Simulation summary

[PBEsol] Pb2HfNbO6 (P4/mmm): min. optical phonon freq. at Γ (imag. as negative) = -72.16 cm⁻¹
[HSE06@PBE] hexagonal tungsten(VI) oxide (P6/mmm): calculated energy gap = 2.2 eV; vs measured: WO3 (hexagonal, P6/mmm): optical gap = 3.17 eV (nanostructure, hydrothermal nanosheet film grown with 20% ethanol, UV-Vis Tauc plot)